Calculated properties

| crystal | symmetry | method | remark | LO phonon at Γ [cm⁻¹] |
|---|---|---|---|---|
| trigonal Ca(OH)2 (calcium dihydroxide) | P-3m1 | LDA | the highest of several in any direction | 3651 |
| scheelite-type barium molybdate(VI) | I4_1/a | PBE0 | the highest of several in any direction | 936 |
| chalcopyrite AgGaS2 | I-42d | PBE+D3 | the highest of several in any direction | 383 |
| wolframite-type magnesium wolframate | P2/c | PBEsol | the highest of several in any direction | 904 |